DFT results

VMnCoSi in F4̄3m, No. 216
functional: DFT-PBEsol
formation energy from the elements: -0.5 eV per atom

Sc₂Ni₃Si in P6₃/mmc, No. 194
functional: DFT-HSE06
remark: doubtful: it includes the strain energy of another functional's geometry
formation energy from the elements: -0.7 eV per atom

MoFe₄ in I4/m, No. 87
functional: r2SCAN+rVV10
remark: doubtful: it includes the strain energy of another functional's geometry
formation energy from the elements: 0.1 eV per atom

K₃NbSe₂Te₂ in Fmm2, No. 42
functional: DFT-HSE06
formation energy from the elements: -1.1 eV per atom

Cr₂Ta₂C₃ in C2/m, No. 12
functional: DFT-HSE06
remark: doubtful: it includes the strain energy of another functional's geometry
formation energy from the elements: -0.2 eV per atom

Zr₃Zn₄In₂ in C2/m, No. 12
functional: DFT-r2SCAN
formation energy from the elements: -0.4 eV per atom

Y₂ScCu₃ in P4/mmm, No. 123
functional: DFT-r2SCAN
formation energy from the elements: -0.2 eV per atom

VNiGe in Pnma, No. 62
functional: WC
remark: doubtful: it includes the strain energy of another functional's geometry
formation energy from the elements: -0.4 eV per atom

HPN₂ in P2₁2₁2₁, No. 19
functional: WC
remark: doubtful: it includes the strain energy of another functional's geometry
formation energy from the elements: -0.5 eV per atom

Co₂RhAg₂Al₅ in Amm2, No. 38
functional: DFT-PBEsol
formation energy from the elements: -0.4 eV per atom

ordered Cd₀.₈Zn₀.₂S in I4̄, No. 82
functional: BEEF-vdW
formation energy from the elements: -0.7 eV per atom

Co₃Ni₃Cu in R3m, No. 160
functional: SevenNet-0 (machine-learned potential)
formation energy from the elements: 0.0 eV per atom

CaMg4Pd2 in P42/mnm
functional: SCAN+rVV10
remark: doubtful: it includes the strain energy of another functional's geometry
formation energy from the elements: -0.5 eV per atom

RhCu₅ in C2/m, No. 12
functional: DFT-PBEsol
formation energy from the elements: 0.0 eV per atom

Nb₈Mn in I4/mmm, No. 139
functional: PET-OMat-S (machine-learned potential)
formation energy from the elements: 0.0 eV per atom

ordered RbKAgAs₀.₂₅P₀.₇₅ in Cm, No. 8
functional: GAM
remark: doubtful: it includes the strain energy of another functional's geometry
formation energy from the elements: -0.1 eV per atom

corundum-type Mg₄Ta₂O₉ in P3̄c1, No. 165
functional: MACE-MPA-0 (machine-learned potential)
formation energy from the elements: -3.0 eV per atom

Ni₅Ga₆ in Immm, No. 71
functional: SevenNet-0 (machine-learned potential)
formation energy from the elements: -0.4 eV per atom

MoCo₃SiGe₃ in P1, No. 1
functional: DFT-r2SCAN
formation energy from the elements: 0.0 eV per atom

Mn₃Co₂ in C2/c, No. 15
functional: DFT (LDA)
remark: doubtful: it includes the strain energy of another functional's geometry
formation energy from the elements: -0.1 eV per atom

Rb₂H₂Te in C2/c, No. 15
functional: DFT-r2SCAN
formation energy from the elements: -0.7 eV per atom

CaZn₂TeO₆ in R3, No. 146
functional: SevenNet-0 (machine-learned potential)
formation energy from the elements: -1.7 eV per atom

Zr8C3N2 in C2/m
functional: PET-OMat-S (machine-learned potential)
formation energy from the elements: -1.1 eV per atom

Mg2ZnCd3Se4Te2 in Cm
functional: MACE-MPA-0 (machine-learned potential)
formation energy from the elements: -0.8 eV per atom

ordered CuGa₀.₇₅Al₀.₂₅O₂ in P3̄m1, No. 164
functional: MACE-MPA-0 (machine-learned potential)
formation energy from the elements: -1.6 eV per atom

Li₂BaSiTe₄ in I4̄2m, No. 121
functional: DFT-HSE06
formation energy from the elements: -1.0 eV per atom

ZrAu in P4/nmm, No. 129
functional: DFT-HSE06
remark: doubtful: it includes the strain energy of another functional's geometry
formation energy from the elements: -0.6 eV per atom

Ta₇Rh₆ in R3̄m, No. 166
functional: DFT-PBEsol
formation energy from the elements: -0.4 eV per atom

InAlPSb in P2221
functional: DFT-HSE06
formation energy from the elements: -0.3 eV per atom

Pt₄CuAl₃ in Fmmm, No. 69
functional: DFT-PBEsol
remark: doubtful: it relaxed to a cell whose proportions differ from the given one's by over 8%
formation energy from the elements: -0.9 eV per atom

TiNb₂Ni₃Cu₃Al₃ in Imm2, No. 44
functional: r2SCAN+rVV10
formation energy from the elements: -0.4 eV per atom

CaMg5La2 in I4/mmm
functional: DFT-r2SCAN
formation energy from the elements: -0.1 eV per atom